hybrid DFT (HSE06) run on β-mercurous molybdate finished: theoretical minimum direct band gap = 2.73 eV, theoretical band gap with SOC = 2.72 eV
DFT (r2SCAN) run on Ti4C3N (R-3m) finished: density ρ = 5.03 g/cm3, formation energy ΔEcp relative to the most competing phases = 6 meV/atom, cohesive energy = 7.04 eV atom⁻¹, electronic density of states at the Fermi level N(EF) = 0.18 per eV per atom
the study of a defect (r2SCAN, against HSE06's band edges) run on CuHgBeInTe4 (I-4), interstitial H finished: formation energy of the defect with the Fermi level at mid-gap, under growth conditions that favour it = 1.87 eV
DFT (r2SCAN) run on Sc2W3N6 (Cm) finished: density ρ = 10.04 g/cm3, cohesive energy = 6.78 eV atom⁻¹
hybrid DFT (HSE06) run on La2UO6 (Fddd) finished: theoretical E_gap = 3.07 eV
DFT (r2SCAN) run on NiPd4Pt3 (I4/mmm) finished: E_f = -0.03 eV atom⁻¹
r2SCAN+U+rVV10 run on VF4 (vanadium tetrafluoride) (Pmna) finished: interlayer sliding barrier = 3.06 meV Å⁻², interlayer slip barrier (harder-to-shear interface if there are two) = 3.06 meV Å⁻²
DFT (r2SCAN) run on Sc2Ti2O7 (331) (Fd-3m) (remark: perhaps lowered by a distortion) finished: surface energy σ = 0.97 J m-2
r2SCAN+rVV10 run on SnOF2 (Pnma) finished: compression modulus = 35 GPa
DFT (r2SCAN) run on Lu8Si4O19(O2) (P1) finished: clamped-ion permittivity ε∞ computed with the r2SCAN functional = 3.36
hybrid DFT (HSE06) run on ZnBeGeSiN4 (Pc) finished: average volume per atom = 9.8 Å³ per atom
r2SCAN+U+rVV10 run on triclinic CuWO4 (P-1) finished: E_f = -1.75 eV atom⁻¹ [measured: formation enthalpy -1105 kJ/mol, or -1.9088 eV/atom (298 K)]
the study of a defect (r2SCAN, against HSE06's band edges) run on KCuMgSnS4 (P31), Ni dopant on a Cu site (NiCu) finished: formation energy of the defect with the Fermi level at mid-gap, under growth conditions that favour it = 0.57 eV
DFT (r2SCAN) run on Li2HfNb6O11 (01-11) (P-3m1) (remark: may be polar) finished: surface energy σ = 1.45 J m-2
hybrid DFT (HSE06) run on MgAs2O6 (P42/mnm) finished: theoretical minimum direct band gap = 2.86 eV, density ρ = 5.36 g/cm3, formation energy ΔEcp relative to the most competing phases = 126 meV/atom
DFT (r2SCAN) run on Tl2Rh2O7 (331) (Fd-3m) finished: surface energy σ = 1.31 J m-2
r2SCAN+rVV10 run on WTeSe (P63mc) finished: average volume per atom = 23.0 Å³ per atom
r2SCAN+U run on t-lithium iron(III) oxide (Pna21) finished: shear modulus G = 41 GPa, modulus of elasticity = 106 GPa
DFT (r2SCAN) run on TiSb2 (titanium diantimonide) (I4/mcm) finished: shear modulus G = 55 GPa, modulus of elasticity = 137 GPa
r2SCAN+U run on NiHf(BO3)2 (Pnn2), neutral vacancy on the O sublattice (VO) finished: change in net magnetic moment per vacancy = 0.00 Bohr magnetons
r2SCAN+rVV10 run on Y10O9(O2)6 (C2/m) finished: average volume per atom = 12.8 Å³ per atom
hybrid DFT (HSE06) run on Sn(SO4)2 (tin(IV) sulfate) (P21/c) finished: theoretical minimum direct band gap = 4.65 eV, density ρ = 3.42 g/cm3, formation energy ΔEcp relative to the most competing phases = 7 meV/atom
DFT (PBEsol) run on Li2NiGa (F-43m) finished: E_f = -0.28 eV atom⁻¹
hybrid DFT (HSE06) run on TlScO3 (R3c) finished: theoretical E_gap = 2.51 eV